Calculated properties

| Compound | Symmetry | System | Theory | Remark | Result |
|---|---|---|---|---|---|
| NbW2 | P-3m1 | (10-10) face, t_film = 7.8 Å | r2SCAN+SOC | - | surface energy per unit area 3.40 J m-2 |
| CrCoIr2 | P4/mmm | - | BLYP | doubtful | total magnetic moment per atom 0.23 Bohr magnetons per atom |
| FrPbCO3F | P-6m2 | (11-20) surface, 5.4 Å film | r2SCAN | - | surface energy per unit area 0.18 J m-2 |
| La2Pt3NiIn2 | P3m1 | (11-20) face, t_film = 6.9 Å | r2SCAN+rVV10 | - | work function 3.42 eV |